Relaxed structures from a DFT study of Hf on Si's site near the interface of monoclinic HfO2(001) on amorphous SiO2

They can include metastable forms and reference structures, such as a clean host or a free molecule. Learned potentials proposed many of the starting structures, and made any amorphous part.

A periodic cell (Hf101O356Si77, charge -1, net moment 1 μB), relaxed in HSE06:
534
Lattice="11.5873 11.5557 0 -11.3424 11.5557 0 0 0 26.6217" pbc="T T T"
O 0.489 4.128 0.013
O -1.194 1.968 0.144
O 2.911 8.618 0.066
O -3.507 8.847 0.124
O 7.915 8.828 0.116
O 3.458 11.317 0.094
O -0.811 13.391 0.109
O 0.656 15.624 0.052
O 2.953 20.144 0.071
O 1.2 6.747 0.223
O 1.242 18.251 0.175
O -5.263 15.574 0.303
O 6.294 15.729 0.319
O -7.668 11.164 0.423
O -1.832 5.341 0.498
O 0.626 9.312 0.525
O -3.78 11.942 0.478
O 2.915 13.852 0.509
O -1.73 16.825 0.536
O 0.658 20.805 0.536
O 7.55 11.812 0.637
O -8.607 13.867 0.628
O 5.46 6.983 0.711
O -6.005 7.062 0.74
Hf -5.65 11.386 0.704
Hf 5.672 11.394 0.691
Hf 3.547 6.732 0.886
Hf 3.683 18.352 0.95
Hf -1.448 9.039 1.002
Hf -1.368 20.565 0.968
Hf 0.749 2.236 1.127
Hf 0.93 13.79 1.23
Hf -3.668 16.019 1.228
Hf -3.689 4.491 1.257
Hf -6.755 14.656 1.339
Hf 9.217 12.345 1.431
Hf -2.186 12.381 1.406
Hf 4.859 14.761 1.404
Hf -9.056 10.1 1.497
Hf 0.128 5.58 1.579
Hf 2.418 10.081 1.551
Hf 0.228 17.132 1.58
Hf -4.633 7.999 1.691
Hf 6.804 7.967 1.674
O -10.178 11.859 1.699
O 3.61 4.895 1.775
O 1.333 11.867 1.786
O -3.009 14.27 1.835
O 3.746 16.469 1.772
O 5.835 9.711 1.883
O 8.385 14.243 1.865
O -0.828 7.358 2.01
O -5.534 9.767 1.96
O -0.751 18.892 1.997
O -5.878 12.983 2.325
O -1.33 10.708 2.409
O 10.099 10.677 2.41
O 5.579 13.011 2.376
O -3.616 17.714 2.447
O 0.894 3.77 2.513
O -3.717 6.172 2.462
O 1.027 15.334 2.545
O -8.165 8.329 2.559
O 3.276 8.341 2.558
O -0.652 1.731 2.723
O -2.836 8.672 2.737
O 8.59 8.659 2.724
O -0.504 13.302 2.749
O 1.656 6.258 2.835
O 3.86 10.96 2.785
O -5.024 15.582 2.838
O 6.408 15.587 2.836
O 1.775 17.827 2.819
O -7.685 10.899 2.95
O -1.16 5.105 3.209
O -3.242 12.098 3.244
O 3.649 14.41 3.227
O -1.019 16.669 3.248
O 1.252 9.731 3.27
O 8.243 12.11 3.312
O -7.771 14.403 3.262
O 1.355 21.288 3.266
O -5.584 7.564 3.485
O 5.866 7.565 3.481
Hf -11.125 11.545 3.616
Hf 2.62 4.604 3.683
Hf -1.966 6.964 3.71
Hf 4.829 9.338 3.743
Hf 0.345 11.55 3.655
Hf -4.212 13.853 3.676
Hf 7.262 13.856 3.701
Hf 2.733 16.184 3.693
Hf -1.861 18.517 3.705
Hf -6.636 9.346 3.774
Hf -7.39 12.584 4.046
Hf 4.091 12.612 4.03
Hf -0.601 3.336 4.13
Hf 1.77 7.919 4.122
Hf -2.809 10.312 4.101
Hf 8.661 10.292 4.099
Hf 1.885 19.502 4.108
Hf -5.156 5.693 4.179
Hf -0.493 14.908 4.159
Hf -5.036 17.231 4.169
O 2.062 12.341 4.419
O -9.431 12.363 4.41
O -2.609 3.04 4.513
O 4.312 5.386 4.489
O -4.804 10.004 4.503
O 6.644 10.019 4.463
O -2.493 14.565 4.525
O 4.438 16.939 4.494
O -0.239 7.551 4.573
O -0.127 19.121 4.557
O -0.925 10.552 5.047
O 10.543 10.559 5.042
O -5.488 12.87 5.032
O 5.973 12.868 5.047
O 1.301 3.632 5.092
O -3.254 5.931 5.119
O 1.419 15.191 5.103
O -3.135 17.479 5.115
O -7.832 8.246 5.167
O 3.638 8.244 5.158
O -0.328 1.474 5.336
O 4.37 10.715 5.35
O -0.186 13.017 5.343
O 2.062 6.074 5.42
O -2.508 8.38 5.385
O -7.064 10.709 5.414
O -4.745 15.33 5.393
O 6.728 15.329 5.393
O 2.183 17.626 5.414
O -2.396 19.936 5.375
O -0.965 4.389 5.942
O 1.362 8.973 5.914
O -3.181 11.325 5.916
O 8.275 11.287 5.934
O -7.757 13.578 5.924
O 3.715 13.609 5.903
O 1.484 20.521 5.921
O -0.852 15.934 5.963
O -5.513 6.603 6.055
O 5.953 6.592 6.053
Hf 1.578 1.736 6.278
Hf -2.974 4.055 6.339
Hf -0.611 8.62 6.34
Hf -5.175 10.956 6.316
Hf 6.276 10.959 6.291
Hf 1.716 13.296 6.283
Hf -2.868 15.605 6.344
Hf -0.489 20.176 6.332
Hf 3.927 6.353 6.372
Hf 4.044 17.914 6.374
Hf 3.102 9.652 6.739
Hf -1.436 11.976 6.711
Hf 10.024 11.972 6.7
Hf -6.034 14.298 6.712
Hf 5.438 14.307 6.719
Hf 0.768 5.064 6.777
Hf -3.765 7.347 6.793
Hf -8.362 9.651 6.752
Hf 0.89 16.62 6.782
Hf -3.647 18.9 6.786
O -9.339 11.44 7.043
O 2.137 11.446 7.046
O 4.361 4.526 7.142
O -4.733 9.127 7.132
O 6.712 9.121 7.106
O -2.364 13.794 7.149
O 9.09 13.79 7.133
O -0.148 6.856 7.241
O 4.491 16.091 7.15
O -0.034 18.41 7.233
O -0.588 10.28 7.646
O -0.468 21.833 7.643
O 1.645 3.356 7.711
O -5.136 12.609 7.667
O 6.328 12.605 7.663
O 1.771 14.913 7.715
O -2.893 5.656 7.77
O -7.466 7.956 7.776
O 3.998 7.96 7.766
O -2.775 17.21 7.77
O 0.099 1.289 7.949
O 4.784 10.519 7.933
O 2.45 5.915 8.042
O -2.107 8.191 8.043
O -6.675 10.511 7.964
O 0.228 12.845 7.954
O -4.321 15.178 7.996
O 7.145 15.18 7.995
O 2.567 17.472 8.041
O -1.99 19.747 8.036
O 2.004 9.298 8.506
O -2.525 11.631 8.519
O 8.949 11.637 8.521
O -7.061 13.986 8.546
O 4.398 13.985 8.54
O 2.126 20.855 8.516
O -0.316 4.704 8.614
O -0.19 16.263 8.62
O -4.801 7.029 8.685
O 6.665 7.034 8.682
Hf 5.668 8.805 8.936
Hf -10.38 11.112 8.871
Hf 1.089 11.111 8.872
Hf -3.432 13.427 8.903
Hf 8.034 13.425 8.897
Hf 3.323 4.205 8.969
Hf -5.795 8.803 8.952
Hf 3.444 15.763 8.971
Hf -1.231 6.51 9.066
Hf -1.112 18.068 9.063
Hf -6.64 12.152 9.291
Hf 4.826 12.151 9.284
Hf 0.159 2.894 9.368
Hf -4.365 5.202 9.431
Hf 2.491 7.552 9.447
Hf -2.089 9.831 9.359
Hf 9.376 9.832 9.353
Hf 0.28 14.45 9.372
Hf -4.242 16.759 9.43
Hf 2.613 19.108 9.454
O -4.07 9.525 9.75
O 7.391 9.536 9.733
O -8.638 11.811 9.671
O 2.83 11.808 9.67
O -1.827 2.439 9.869
O 0.53 7.099 9.927
O -1.705 13.989 9.879
O 5.217 16.446 9.867
O -6.247 16.451 9.86
O 0.649 18.658 9.923
O -0.211 10.132 10.202
O -0.09 21.687 10.202
O 2.02 3.178 10.305
O -4.755 12.396 10.26
O 6.709 12.397 10.257
O 2.14 14.735 10.306
O -2.506 5.377 10.397
O -7.041 7.734 10.399
O 4.424 7.737 10.389
O -2.382 16.931 10.396
O 0.464 0.991 10.548
O -6.321 10.224 10.531
O 5.14 10.229 10.515
O 0.59 12.546 10.548
O -4.006 14.847 10.531
O 7.46 14.845 10.53
O 2.834 5.599 10.636
O 2.955 17.155 10.637
O -1.769 7.909 10.74
O -1.65 19.464 10.736
O 2.112 8.835 11.106
O -2.494 10.95 11.143
O 8.97 10.95 11.14
O -7.025 13.176 11.074
O 4.44 13.18 11.066
O 2.233 20.388 11.112
O -0.211 3.874 11.25
O -0.091 15.429 11.254
O -4.75 6.122 11.525
Hf -9.023 12.766 11.525
Hf 2.445 12.766 11.523
O -4.625 17.678 11.522
Hf -2.246 3.627 11.579
Hf 4.713 5.926 11.621
Hf -4.4 10.452 11.614
Hf 7.063 10.458 11.603
Hf -2.125 15.186 11.584
Hf 4.834 17.48 11.625
Hf 0.119 8.247 11.71
Hf 0.237 19.803 11.708
Hf -0.707 11.531 11.828
Hf 10.756 11.53 11.83
Hf -5.212 13.753 11.793
Hf 6.251 13.757 11.791
Hf -7.616 9.467 11.905
Hf 3.851 9.468 11.895
Hf 1.557 4.591 12.025
Hf 1.676 16.147 12.028
O 3.026 11.143 12.349
Hf -3.049 7.028 12.385
O -3.932 8.758 12.396
O 7.526 8.761 12.383
O -8.441 11.143 12.351
Hf -2.931 18.588 12.389
O -6.329 15.414 12.487
O 5.133 15.415 12.493
O 1.467 6.875 12.577
O 1.584 18.426 12.575
O -0.437 9.837 12.71
O -0.319 21.391 12.709
O 2.545 2.892 12.846
O -1.703 13.204 12.795
O 9.759 13.205 12.795
O 2.663 14.447 12.844
O -4.136 12.227 12.882
O 7.326 12.231 12.879
O -7.462 7.71 13.006
O 4.01 7.711 12.996
O -3.725 14.626 13.037
O 7.738 14.63 13.036
O -2.111 4.94 13.084
O -6.007 10.508 13.099
O 5.457 10.511 13.091
O -1.992 16.498 13.093
O -0.975 7.066 13.179
O -10.651 12.21 13.155
O 0.814 12.209 13.151
O -0.858 18.626 13.181
O 3.292 5.391 13.27
O 3.409 16.945 13.273
Si -7.342 14.667 13.539
Si 4.117 14.667 13.54
O 0.478 4.776 13.649
Si 2.724 6.882 13.588
O -6.557 13.161 13.602
O 4.9 13.161 13.598
Si -3.09 13.261 13.639
Si 8.371 13.265 13.64
Si 2.837 18.436 13.59
O 0.596 16.331 13.652
Si -0.873 5.576 13.932
Si -0.752 17.137 13.938
Si -6.307 11.616 14.238
Si 5.155 11.616 14.234
O 1.613 9.825 14.269
O 1.729 21.381 14.273
O -3.377 6.919 14.372
O -3.271 18.484 14.374
Si -10.64 11.282 14.467
Si 0.826 11.279 14.461
O 2.32 7.41 15.066
O -0.676 11.011 15.059
O 10.783 11.016 15.053
O -7.545 11.076 15.081
O 3.926 11.069 15.087
O -7.44 15.075 15.054
O 4.007 15.07 15.056
O 2.424 18.962 15.067
O -3.137 13.242 15.262
O 8.321 13.251 15.264
O -5.204 11.814 15.389
O 6.258 11.826 15.383
O -1.048 5.365 15.532
Si 1.628 8.801 15.536
O -0.913 16.945 15.542
Si 1.743 20.358 15.54
O -2.487 9.096 15.574
O 8.973 9.095 15.577
O -9.839 11.958 15.727
O 1.628 11.965 15.713
Si -3.22 7.647 15.779
Si -3.113 19.207 15.785
O 0.083 8.639 15.955
Si -1.097 9.763 16.013
O 0.2 20.21 15.971
Si -0.985 21.33 16.013
Si -4.441 12.949 16.228
Si 7.011 12.965 16.226
Si -8.566 11.133 16.31
Si 2.894 11.138 16.306
O -4.674 7.846 16.429
O 6.778 7.857 16.441
O -5.332 14.302 16.437
O 6.123 14.321 16.428
Si -6.726 15.144 16.486
Si 4.725 15.157 16.484
O -8.999 9.601 16.681
O 2.459 9.607 16.681
O 4.785 5.164 16.775
O 4.881 16.737 16.763
O -2.416 6.871 16.985
O -2.32 18.421 16.99
Si -1.191 5.827 17.069
Si -1.081 17.396 17.081
O -1.199 10.314 17.51
O 10.239 10.347 17.501
O -7.798 14.528 17.511
O 3.662 14.544 17.52
O 0.173 6.545 17.56
O 4.574 7.72 17.648
O -7.928 11.882 17.577
O 3.51 11.898 17.577
O 0.261 18.136 17.6
O -6.873 7.733 17.653
O -4.105 12.339 17.684
O 7.326 12.361 17.689
Si -5.359 8.322 17.792
Si 6.077 8.34 17.794
Si 4.215 6.158 17.924
O -5.109 9.905 17.876
O 6.322 9.927 17.856
Si 4.323 17.733 17.918
O 2.639 5.989 18.126
O 2.743 17.611 18.112
O -1.421 4.657 18.209
O -1.303 16.215 18.212
Si -8.238 13.256 18.384
Si 3.199 13.272 18.382
O 1.533 1.72 18.72
Si -4.396 11.094 18.707
Si 7.036 11.106 18.702
O 1.628 13.316 18.718
Si 1.217 6.365 18.769
Si 1.324 17.931 18.789
Si -1.37 10.591 19.074
Si 10.068 10.606 19.069
O -4.803 7.693 19.192
O 6.618 7.754 19.218
O 5.09 17.23 19.244
O 4.998 5.68 19.25
O -2.964 10.701 19.369
O 8.472 10.723 19.361
O -0.573 11.939 19.438
O 10.885 11.939 19.451
O 1.346 7.724 19.611
Si -0.736 4.374 19.683
O 0.665 5.187 19.726
O -7.316 13.31 19.691
O 4.107 13.302 19.698
Si -0.61 15.937 19.686
O 0.82 16.695 19.697
O 1.417 19.249 19.699
Si 0.412 1.469 19.864
O -0.69 9.395 19.933
O -5.468 11.416 19.859
O 5.955 11.405 19.858
Si 0.516 13.04 19.867
O -0.609 20.947 19.91
O -0.417 2.835 20.008
Si -5.325 6.427 20.049
O -0.338 14.391 20.032
Si 6.134 6.469 20.072
O -4.095 5.429 20.297
O -3.935 17.085 20.313
O 1.845 10.129 20.448
Si 0.756 8.919 20.494
O -9.661 10.117 20.457
Si 0.82 20.484 20.523
Si -6.486 12.35 20.685
Si 4.954 12.356 20.684
O -1.673 4.86 20.907
O -1.514 16.497 20.907
O -10.131 12.548 21.211
O 1.322 12.555 21.207
Si -3.14 5.009 21.53
O -5.997 6.817 21.478
O 5.433 6.82 21.499
O -7.634 11.5 21.475
O 3.82 11.553 21.549
O 5.971 13.277 21.517
Si -2.988 16.606 21.528
Si -9.233 11.226 21.573
Si 2.219 11.237 21.584
O -5.485 13.257 21.554
O 0.595 8.469 22.043
O -3.52 15.144 22.037
O -6.046 15.749 21.955
O 5.353 15.752 21.994
O 7.878 15.152 22.142
O 0.612 20.107 22.084
Si -5.008 14.566 22.348
Si 6.38 14.56 22.382
Si 5.019 5.669 22.564
O -3.173 6.204 22.641
Si 5.163 17.257 22.571
O -3.069 17.73 22.713
O -9.671 10.61 23.031
O 1.753 10.597 23.015
O 3.509 5.727 23.075
O 3.672 17.388 23.11
Si 0.78 9.324 23.403
Si 0.869 20.952 23.44
O -5.444 5.844 23.846
O -0.652 9.815 23.927
O 6.194 14.031 23.908
O -5.09 14.135 23.911
O -5.382 17.378 23.866
Si -4.049 6.618 23.956
Si -3.981 18.132 24.011
O -0.514 21.558 23.974
O -7.5 12.788 24.111
O -4.32 8.175 24.231
O 1.651 4.502 24.288
O 7.08 8.135 24.275
O -1.181 12.246 24.334
O -0.632 3.192 24.422
O 9.986 12.376 24.373
O -0.083 14.528 24.413
O 1.817 16.246 24.353
Si 3.164 5.017 24.503
O 8.277 10.348 24.493
O -3.131 10.387 24.488
O 1.356 8.404 24.596
O 3.675 12.971 24.592
Si 3.332 16.724 24.558
O 1.39 19.957 24.595
Si -6.46 13.876 24.719
O -0.653 5.699 24.756
Si -1.613 10.753 24.806
Si 9.759 10.837 24.828
O -7.261 15.277 24.801
O -0.665 17.024 24.766
Si 4.94 13.984 24.906
O 4.258 15.434 24.905
Si 0.253 4.406 25.031
Si 0.45 15.909 25.07
Si -0.677 1.807 25.215
Si -0.223 13.16 25.21
O -3.272 6.049 25.254
Si -4.145 9.404 25.288
Si 7.255 9.388 25.303
O -3.234 17.537 25.324
O 0.855 1.414 25.596
O 3.397 6.022 25.696
O -5.465 10.186 25.707
O 5.935 10.193 25.718
O 1.274 12.616 25.667
O 3.567 17.746 25.722
Si -1.758 6.285 25.769
Hf -8.541 12.388 25.759
Si -1.688 17.736 25.791
O -1.318 7.79 26.022
Si 2.902 12.645 25.982
O -1.254 19.253 25.999
Si 1.396 8.218 26.195
O -6.292 13.266 26.245
Si 1.448 19.743 26.192
O -1.433 10.749 26.417
O 9.946 10.794 26.442
O 5.339 13.397 26.38
